Computed values

Ti2IClBr4 [Pm]
functional: HSE06+D3(BJ)
formation energy per atom: -1.58 eV/atom

CrB-type niobium monoboride
functional: r²SCAN+SOC
formation energy per atom: -0.85 eV/atom

Nb6VAl [Pm-3]
functional: rev-vdW-DF2
remark: doubtful: it includes the strain energy of another functional's geometry
formation energy per atom: -0.08 eV/atom

A15 Nb3Pt [Pm-3n]
functional: SevenNet-0 (machine-learned potential)
formation energy per atom: -0.40 eV/atom

Hf1 Pt3 Sc2 [Immm]
functional: AM05
remark: doubtful: it includes the strain energy of another functional's geometry
formation energy per atom: -1.14 eV/atom

Cd1 Mg1 Se1 Te1 [I2_12_12_1]
functional: PET-MAD-S 1.6+D3(BJ) (machine-learned potential)
formation energy per atom: -0.94 eV/atom

Ba1 P2 Zr1 [R-3m]
functional: DFT-r2SCAN
formation energy per atom: -1.36 eV/atom

InGa3As2SbP [Pm]
functional: WC
remark: doubtful: it includes the strain energy of another functional's geometry
formation energy per atom: -0.20 eV/atom

C1 Ge1 Si5 Sn1 [Pmm2]
functional: DFT-HSE06
formation energy per atom: 0.31 eV/atom

Au1 Ba4 Mg2 Pd1 Sn4 [Imm2]
functional: DFT-r2SCAN
formation energy per atom: -0.66 eV/atom

Al1 Ca1 Zn3 [I4mm]
functional: DFT-PBEsol
formation energy per atom: -0.21 eV/atom

Li2PbSSe2 [Cmc21]
functional: rSCAN
remark: doubtful: it includes the strain energy of another functional's geometry
formation energy per atom: -0.82 eV/atom